DFT results

According to optB88-vdW//PBE0-D3(BJ), the gas-phase reaction Ti(CH3CH(CH3)O)4 → Ti(CH3CH(CH2)O)(CH3CH(CH3)O)2 + CH3CH(CH3)OH (remark: not checked against measurements) has a reaction enthalpy at 298 K of 227.0 kJ/mol.
At the ωB97X-D3(BJ) level, the gas-phase oxidative addition of CH₃CH₂I to Ru(CO)₃ to form Ru(C₂H₅)I(CO)₃ shows a Hirshfeld charge on the Ru in the product of 0.27 e.
At the r2SCAN + transition-state theory with a kT/h prefactor level, near-interface Si dangling bond (back bonds: 2 N, 1 O) in Si₂N₂O on Si(001) (3.4 Å into the amorphous Si2N2O from interface 2, total charge 0, reaction: Si• + H2 → Si-H + H) (remark: one path at one site in one model; the released atom ends up bonded, not free; not checked against measurements) shows a log10 of the zero-point-corrected forward rate per second (at 125 °C) of 4.5 and a log10 of the zero-point-corrected forward rate per second (at 400 °C) of 8.2.
At the HSE06 level, a Mn_Zr center in monoclinic ZrO₂ (No. 14) (lowest-energy configuration for each charge state) (remark: the supercell may bias an open shell's anisotropy; not checked against measurements) shows a transition level above the valence band top at a hydrostatic volume change of -1.5% (-1/-2) of 2.882 eV, a transition level above the valence band top at a hydrostatic volume change of +1.5% (-1/-2) of 2.727 eV, a transition level above the valence band top at -2% biaxial strain in the (001) plane (-1/-2) of 3.147 eV, a transition level above the valence band top at +2% biaxial strain in the (001) plane (-1/-2) of 2.573 eV, a transition level above the valence band top at -1% strain under uniaxial stress along [100] (-1/-2) of 2.854 eV and a transition level above the valence band top at +1% strain under uniaxial stress along [100] (-1/-2) of 2.743 eV.
At the r2SCAN+rVV10 level, one Xe atom in Si₄O₅N₂ glass (lowest-energy interstitial site of one cell, centre 2.58 Å from the nearest pristine host atom, shortest contact with the host Xe···O 2.91 Å, static configuration) (remark: a learned potential made the glass) shows a harmonic wavenumber of the guest with the glass held still (highest mode) of 120 cm-1, a harmonic wavenumber of the guest with the glass held still (2nd highest mode) of 80 cm-1 and a harmonic wavenumber of the guest with the glass held still (3rd highest mode) of 60 cm-1.
According to HSE06, Si_Hf-V_Hf in monoclinic HfO₂ (at the lowest point of the migration energy curve) (remark: a rival form or path lies close; not checked against measurements) has a relaxation volume (charge -4, Fermi level at the valence band top) of 10.4 Å³ and a relaxation volume (charge -4, Fermi level at the conduction band bottom) of 10.2 Å³.
At the HSE06 (partly with r2SCAN force constants) + T-matrix level, a F_C center in 4H-SiC (4H polytype, hexagonal (h) C site, neutral, 1 unpaired electron, F relaxed off the site) (remark: not checked against measurements; leaves out scattering by the defect's spin or reorientation; from a small supercell, whose images affect the defect strongly; rough, as a distortion around the defect is nearly unstable) shows a resonant phonon-scattering frequency of 3.8 THz.
According to rev-vdW-DF2//r2SCAN+rVV10, the reaction AlMe3 → C3H8Al* + H* (by C-H scission; AlMe3 = trimethylaluminium) on bare Mo(110) surface (cell footprint 1.12 nm²) (remark: r2SCAN+rVV10 missed its lab check on barriers; a lower path may exist) has a transition-state energy (relative to the separated reactants) of -1.36 eV.
According to r2SCAN, F migration by the interstitial mechanism in C (Fd-3m) (path: the lowest for long-range travel, charge -1) (remark: depends on the cell's size; a rival form or path lies close; it may have changed its form; this method missed its lab check) has a migration barrier at +1% strain under uniaxial stress along [110] in the most favourable orientation of 0.841 eV.
According to r2SCAN+rVV10, the reaction O-H* + TiCl4 → O-TiCl3* + HCl (first ligand exchange) on OH-covered a-InGaZnO₄ with 6.9 OH nm⁻² (cell cross-section 1.16 nm² parallel to the surface) (remark: this method missed its lab check on barriers; a barrierless path may exist; one patch of a glass that a learned potential made; other bonds change too) has an activation barrier (from the start of the path) of 1.13 eV, a transition-state energy (relative to the separated reactants) of -1.26 eV, a reverse barrier (from the adsorbed products) of 0.29 eV and an overall barrier (largest rise from any state to a later one, desorption included) of 1.13 eV.
According to PBEsol with a finer k-mesh on r2SCAN+rVV10 geometries, (111)-oriented polar orthorhombic Hf₀.₅Zr₀.₅O₂ (space group Pca2_1) between short-circuited (0001)-oriented ruthenium electrodes (6 cation planes thick, ordered alloy, hcp Ru strained to fit the film, abrupt single-domain model, polarization counted from cubic fluorite, with 1 O added for each outermost cation at its top interface, at the top electrode) (remark: the same calculation in r2SCAN+rVV10 missed its lab check; includes any change in the interface's bonding) has a change in the electron barrier on polarization switching (pointing away from the electrode minus toward it) of -0.02 eV.
At the rev-vdW-DF2 level, CH2C(O)CCO adsorbed on Ir(211) shows a net Bader charge on the adsorbate of -0.73 e, a work function change on adsorption (one adsorbate per 1.09 nm²) of 0.04 eV and a highest harmonic wavenumber of the adsorbate of 3103 cm-1.
At the detailed balance with unit sticking on rev-vdW-DF2 level, adsorbed HCN on the Mo–Si-terminated t-MoSi₂(110) surface (t = tetragonal) (remark: this method missed its lab check on binding energies) shows a log10 of the desorption rate constant in s⁻¹ (200 °C) of -5.6, a log10 of the desorption rate constant in s⁻¹ (300 °C) of -1.6 and a log10 of the desorption rate constant in s⁻¹ (400 °C) of 1.2.
At the rev-vdW-DF2//r2SCAN+rVV10 level, the reaction SiH2Cl* → SiHCl* + H* (decomposition of an adsorbed fragment; the group's H moves to a surface Si atom that is three or more bonds from its site, and its Si atom bonds to a surface Si atom that is two bonds from its site) at the two atoms of one dimer (Si-SiH2Cl and Si-Cl) on otherwise clean Si(001)-2×1 with one P atom substituted at the nearest equivalent top-layer site that is not bonded to the site (cell cross-section 2.36 nm² parallel to the surface) (remark: r2SCAN+rVV10 missed its lab check on barriers; a bare dimer is flat rather than buckled in some state; a lower path may exist; its electronic state is in doubt) shows an activation barrier of 1.14 eV and a reverse barrier of 1.53 eV.
At the PBEsol on HSE06 geometries level, a regular Si-Si bond with added Cl (charge -1; 1.1 Å into the Si from the interface; nearest its centre are Si at 0.6 Å, O at 1.0 Å and O at 1.7 Å) in a stack of SiO₂/Si(001) stack (structure 2) (remark: atoms' shifts narrowly missed their lab check; one small model of the interface; the passivant doesn't stay bonded at the defect) shows an initial-state Si 2p binding-energy shift caused by the defect (one atom 3.2 Å from the defect's centre) of -0.31 eV, an initial-state Si 2p binding-energy shift caused by the defect (one atom 3.5 Å from the defect's centre) of -0.29 eV, an initial-state O 1s binding-energy shift caused by the defect (one atom 3.9 Å from the defect's centre) of -0.32 eV, an initial-state O 1s binding-energy shift caused by the defect (mean over 2 atoms 4.4 Å from the defect's centre) of -0.49 eV, an initial-state Si 2p binding-energy shift caused by the defect (one atom 4.4 Å from the defect's centre) of -0.28 eV and an initial-state Si 2p binding-energy shift caused by the defect (one atom 4.5 Å from the defect's centre) of -0.47 eV.
At the HSE06 on r2SCAN+rVV10 geometries level, R-stacked bilayer H-MoTe₂ in the AbA BcB configuration (under -2% biaxial strain, stacking listed bottom to top, anions in uppercase) (remark: not checked against measurements) shows a splitting of the top two valence bands at K of 49 meV and a mean electrostatic potential at the upper layer's atoms minus the lower's of -39.5 mV.
At the HSE06 ΔSCF on r2SCAN+rVV10 geometries level, a Mo atom (in C8H25MoN4; bonded to 4 N, and to O of the surface) of reacted Mo(NMe2)4 (turned into C8H25MoN4 (with H from the slab, on O)) on am-Al₂O₃ with a surface OH concentration of 7.2 per nm² (adsorbed at a surface density of 0.90 × 10¹⁴ per cm²) (remark: its lab check passed, but had no case like this; one small patch, and a learned potential made the glass; the surface is metastable, as it has a lower form; its calibration, in a metal, may not carry over; other products may be lower; less sure for a transition metal in a compound) shows a core-level Mo 3d5/2 binding energy (from the vacuum level of the adsorbate-free surface, calibrated to one measured line) of 235.16 eV.
According to HSE06 on r2SCAN geometries, an In atom (bonded to 5 O; to 6 O without the defect; 2.43 Å from the defect) at an O vacancy holding two H (charge +2; as one H on metal and a hydroxyl; the missing O was bonded to 4 In; nearest metals In at 2.0 Å, In at 2.3 Å, In at 2.4 Å, In at 2.7 Å and In at 3.6 Å) in a-In–Ga–Zn–O with cation ratio In:Ga:Zn = 2:1:1 (remark: such values missed their lab check, which had only other elements; a learned potential made the glass) has a quadrupole coupling C_Q of ¹¹⁵In of 371 MHz.
According to scalar-relativistic Hartree-Fock, the As–In pair (neutral atoms, isolated) (lowest potential curve found, separated-atom asymptote set to zero) (remark: not checked against measurements) has an interaction energy (2.2 Å apart) of 0.660 eV and an interaction energy (2.4 Å apart) of -0.193 eV.
At the transition-state theory on rev-vdW-DF2//r2SCAN+rVV10 level, MoCl5 adsorbed on a full inhibitor layer of 2,2,6,6-tetramethyl-3,5-heptanedione (enol) (bound by Hthd + OH* → C11H19O2* + H2O; 1.4 per nm²) on amorphous SiO₂ film surface with an areal OH density of 4.1/nm² (cell footprint 1.45 nm²) (remark: not checked against measurements; one patch of a glass that a learned potential made; the reference layer relaxed to a lower form; the slab has a lower form; with estimated vibrations) shows a log10 of the rate constant of molecular desorption in s⁻¹ (250 °C) of 12.3.
At the ωB97M-V/SMD//B3LYP-D4 with 12 explicit outer waters level, [SrCl(OH)(H₂O)₅]⁰(aq) (pentagonal-bipyramidal environment, total spin 0) shows a total intrinsic atomic orbital charge on the outer waters of -0.03 e.
At the r2SCAN+rVV10 level, the reaction C6H6 → C6H5* + H* (by C-H scission, on the surface's metal atoms) on bare (100) face of TiN (cell footprint 1.16 nm²) (remark: its electronic state is in doubt) shows a C-H distance at the transition state (a bond that the reaction breaks) of 1.70 Å, a lower bound on the transition state's imaginary frequency of 779 cm-1 and a zero-point correction to the transition-state energy (relative to the separated reactants) of -0.20 eV.
According to HSE06 on r2SCAN geometries, an In atom (bonded to 6 O; 3.75 Å from the defect) at an O vacancy holding one H (charge +1; as H on metal; the missing O was bonded to 2 In and 2 Zn; nearest metals In at 2.1 Å, Zn at 2.2 Å, Zn at 2.6 Å, In at 2.6 Å and Zn at 3.3 Å) in amorphous indium zinc oxide with an atomic In:Zn ratio of 2:1 (remark: such values missed their lab check, which had only other elements; a learned potential made the glass) has a quadrupole coupling C_Q of ¹¹⁵In of -242 MHz.
According to scalar-relativistic MP2, the Sr–Sn pair (neutral atoms, isolated) (lowest potential curve found, separated-atom asymptote set to zero) (remark: not checked against measurements) has an interaction energy (0.9 Å apart) of 359.8 eV, an interaction energy (1 Å apart) of 231.7 eV, an interaction energy (1.1 Å apart) of 154.5 eV, an interaction energy (1.2 Å apart) of 105.5 eV, an interaction energy (1.3 Å apart) of 72.85 eV and an interaction energy (1.4 Å apart) of 50.58 eV.